Simulation summary

Q: What does r2SCAN give for triclinic Al1 Na1 Se1 Sn1 Te3 (P1)?
A: The average distance from Te to its 2 nearest neighbors is 2.696 Å.

Q: What does r2SCAN+D3(BJ) give for monoclinic Nb1 S4 Te1 (C2/m) (remark: doubtful: two programs disagree under rVV10)?
A: The average distance from Te to its 2 nearest neighbors is 2.628 Å.

Q: What does HSE06 give for orthorhombic Ag1 B1 Se1 Te1 (I212121)?
A: The average distance from Te to its 2 nearest neighbors is 2.292 Å.

Task: estimate the r2SCAN result for monoclinic Al1 Ga3 S2 Se1 Te3 (Cm).
Answer: average distance from Te to its 2 nearest neighbors 2.597 Å and average distance from S to its 2 nearest neighbors 2.357 Å

Q: What does PBEsol give for monoclinic Se1 Te1 (C2)?
A: The average distance from Te to its 2 nearest neighbors is 2.671 Å and the average distance from Se to its 2 nearest neighbors is 2.671 Å.

Q: What does r2SCAN give for Rb2Sb2STe2Se (P1)?
A: The average distance from Te to its 2 nearest neighbors is 2.969 Å.

Task: estimate the HSE06 result for monoclinic Al1 Ga1 Te3 (Cc).
Answer: average distance from Te to its 2 nearest neighbors 2.628 Å

Task: estimate the r2SCAN+D3(BJ) result for monoclinic Al1 In1 Te3 (C2/m).
Answer: average distance from Te to its 2 nearest neighbors 2.706 Å

Task: estimate the HSE06 result for BaIn2TeSe3 (C2).
Answer: average distance from Te to its 2 nearest neighbors 2.787 Å and average distance from Se to its 2 nearest neighbors 2.612 Å

Task: estimate the r2SCAN+D3(BJ) result for monoclinic Ga2 In2 S5 Te1 (Cm).
Answer: average distance from Te to its 2 nearest neighbors 2.574 Å and average distance from S to its 2 nearest neighbors 2.416 Å